DFT results

[hybrid DFT (HSE06)] alpha-quartz silicon(IV) oxide (P3221, No. 154), Al_Si–Sn_Si center, M_tot = 0 μ_B at q = -1, M_tot = 1 μ_B at q = -2 (remark: the same atoms are lower as another defect; the pair isn't bound at some charges; such energies were too low in their lab check): vertical electron photoionization energy of the defect in charge state -2 = 2.51 eV, vertical optical emission energy, defect to valence band, charge -2 before capture = 5.31 eV
[HISS] 4H-carborundum, Si_C–v_C center, C(h) and C(k) sites, total magnetization 0 μ_B (q = 0) and 1 μ_B (q = -1) (remark: such values missed their lab check): vertical electron photoionization energy of the defect in charge state -1 = 1.14 eV, vertical optical emission energy, defect to valence band, charge -1 before capture = 2.54 eV, Franck-Condon photoionization energy for hole release from charge 0 = 3.68 eV
[DFT (r2SCAN)] bixbyite diindium trioxide (Ia-3, No. 206), Tc_In center, 6-coordinate In site, mean In–O bond length 2.18 Å, spin-only moments 2 μB (charge +2) and 3 μB (charge +1), charge +2 in a higher-lying local minimum (remark: the host also self-traps holes; such energies were too low in their lab check): Franck-Condon photoionization energy for hole release from charge +2 = 1.22 eV
[DFT (r2SCAN)] hexagonal boron nitride, Al_B center, M_tot = 0 μ_B at q = 0, M_tot = 1 μ_B at q = -1 (remark: one charge is never the lowest (negative U); such energies were too low in their lab check): vertical electron photoionization energy of the defect in charge state -1 = 2.08 eV, vertical optical emission energy, defect to valence band, charge -1 before capture = 2.71 eV
[DD-r2SCAN] HfO2 (Pca21), In on Hf's site, net spin 0 μB at charge -1 and 1 μB at charge -2 (remark: one charge is never the lowest (negative U); such values missed their lab check): vertical electron photoionization energy of the defect in charge state -2 = 1.66 eV, vertical optical emission energy, defect to valence band, charge -2 before capture = 5.22 eV
[DFT (r2SCAN)] β-Ga2O3 (C2/m), N on O's site next to a vacancy of O, on the O site with 3 Ga neighbours at a mean 1.91 Å and the O site with 4 Ga neighbours at a mean 2.01 Å, net spin 0 μB at charge +1 and 1 μB at charge 0, in a metastable form at charge +1 (remark: one charge is never the lowest (negative U); such energies were too low in their lab check): vertical electron photoionization energy of the defect in charge state 0 = 2.21 eV
[hybrid DFT (HSE06)] alpha-aluminum(III) oxide, F_O center, M_tot = 0 μ_B at q = +1, M_tot = 1 μ_B at q = 0 (remark: one charge is never the lowest (negative U); such energies were too low in their lab check): vertical electron photoionization energy of the defect in charge state 0 = 2.60 eV, vertical optical emission energy, defect to valence band, charge 0 before capture = 5.51 eV
[DFT (r2SCAN)] hafnium zirconate (Pc, No. 7), v_O–v_Zr center, on the O sublattice with 1 Hf and 2 Zr neighbours, average bond length 2.11 Å, total magnetization 1 μB for q = +1 and 0 μB for q = 0, in a metastable structure at q = +1 (remark: the host also self-traps holes; such energies were too low in their lab check): Franck-Condon photoionization energy for hole release from charge +1 = 1.46 eV
[hybrid DFT (HSE06)] gallium(III) antimonide, O_Sb center, total magnetization (μB): 1 for q = 0, 0 for q = -1, metastable minimum for q = -1 (remark: one charge is never the lowest (negative U); such energies were too low in their lab check): vertical electron photoionization energy of the defect in charge state -1 = 0.60 eV, vertical optical emission energy, defect to valence band, charge -1 before capture = 0.17 eV, Franck-Condon photoionization energy for hole release from charge 0 = 0.75 eV
[DFT (r2SCAN)] zinc monoselenide, Cr_Zn center, M_tot = 4 μ_B at q = 0, M_tot = 5 μ_B at q = -1 (remark: such energies were too low in their lab check): vertical electron photoionization energy of the defect in charge state -1 = 0.37 eV, vertical optical emission energy, defect to valence band, charge -1 before capture = 1.50 eV
[HISS] monoclinic ZrO2 (P21/c), Ag on Zr's site, net spin 1 μB at charge +2 and 0 μB at charge +1, in a metastable form at charge +1 (remark: the same atoms are lower as another defect; the host also self-traps holes; such values missed their lab check): Franck-Condon photoionization energy for hole release from charge +2 = 2.18 eV
[hybrid DFT (HSE06)] indium gallium zinc oxide (P2/m, No. 10), Li_Zn–N_O center, cation-ordered structure, O site coordinated by 2 Ga + 2 Zn (mean distance 2.03 Å), total magnetic moment 1 μB for q = +1 and 0 μB for q = 0 (remark: one charge is never the lowest (negative U); such energies were too low in their lab check): vertical electron photoionization energy of the defect in charge state 0 = 2.76 eV, vertical optical emission energy, defect to valence band, charge 0 before capture = 0.26 eV
[hybrid DFT (HSE06)] aluminium nitride, O_N center, M_tot = 1 μ_B at q = 0, M_tot = 0 μ_B at q = -1 (remark: one charge is never the lowest (negative U); such energies were too low in their lab check): vertical electron photoionization energy of the defect in charge state -1 = 2.15 eV, vertical optical emission energy, defect to valence band, charge -1 before capture = 3.45 eV
[hybrid DFT (HSE06)] germanium, Bi_Ge–O_i center, M_tot = 1 μ_B at q = 0, M_tot = 0 μ_B at q = -1 (remark: one charge is never the lowest (negative U); the pair isn't bound at some charges; such energies were too low in their lab check): vertical electron photoionization energy of the defect in charge state -1 = 0.67 eV, vertical optical emission energy, defect to valence band, charge -1 before capture = 0.12 eV, Franck-Condon photoionization energy for hole release from charge 0 = 0.76 eV
[DD-r2SCAN] sinoite (disilicon dinitride oxide), Sb_Si center, total magnetization (μB): 1 for q = -2, 0 for q = -3, metastable minimum for q = -3 (remark: one charge is never the lowest (negative U); the same atoms are lower as another defect; such values missed their lab check): vertical electron photoionization energy of the defect in charge state -3 = 2.84 eV, vertical optical emission energy, defect to valence band, charge -3 before capture = 5.20 eV, Franck-Condon photoionization energy for hole release from charge -2 = 8.01 eV
[HISS] alpha-calcium difluoride, H_i center, M_tot = 0 μ_B at q = +1, M_tot = 1 μ_B at q = 0 (remark: one charge is never the lowest (negative U); such values missed their lab check): vertical electron photoionization energy of the defect in charge state 0 = 9.95 eV, vertical optical emission energy, defect to valence band, charge 0 before capture = 0.65 eV
[DD-r2SCAN] diamond (carbon), Zr_C center, M_tot = 0 μ_B at q = 0, M_tot = 1 μ_B at q = -1 (remark: such values missed their lab check): vertical electron photoionization energy of the defect in charge state -1 = 0.73 eV, vertical optical emission energy, defect to valence band, charge -1 before capture = 4.86 eV
[HISS] β-trisilicon tetranitride, Ge_Si–Ge_Si center, total magnetization (μB): 1 for q = -1, 0 for q = -2, metastable minimum for q = -2 (remark: one charge is never the lowest (negative U); such values missed their lab check): vertical electron photoionization energy of the defect in charge state -2 = 2.42 eV, vertical optical emission energy, defect to valence band, charge -2 before capture = 4.20 eV
[DD-r2SCAN] anatase titanium(IV) oxide (I41/amd, No. 141), Co_Ti center, total magnetization (μB): 3 for q = +2, 2 for q = +1, metastable minimum for q = +2 (remark: the same atoms are lower as another defect; the host also self-traps holes; such values missed their lab check): Franck-Condon photoionization energy for hole release from charge +2 = 1.85 eV
[hybrid DFT (HSE06)] C-type yttrium sesquioxide, Fe_Y center, 6-coordinate Y site, mean Y–O bond length 2.28 Å, spin-only moments 4 μB (charge -1) and 3 μB (charge -2), charge -1 in a higher-lying local minimum (remark: such energies were too low in their lab check): vertical electron photoionization energy of the defect in charge state -2 = 1.81 eV
[hybrid DFT (HSE06)] tetragonal strontium titanium trioxide, Mo_Ti center, M_tot = 0 μ_B at q = +2, M_tot = 1 μ_B at q = +1 (remark: depends on the cell's size; may include a distortion of the host itself; such energies were too low in their lab check): vertical electron photoionization energy of the defect in charge state +1 = 1.82 eV, vertical optical emission energy, defect to valence band, charge +1 before capture = 1.54 eV
[hybrid DFT (HSE06)] HfSiO4 (I41/amd), F on O's site, net spin 0 μB at charge +1 and 1 μB at charge 0 (remark: one charge is never the lowest (negative U); such energies were too low in their lab check): vertical electron photoionization energy of the defect in charge state 0 = 4.29 eV, vertical optical emission energy, defect to valence band, charge 0 before capture = 2.95 eV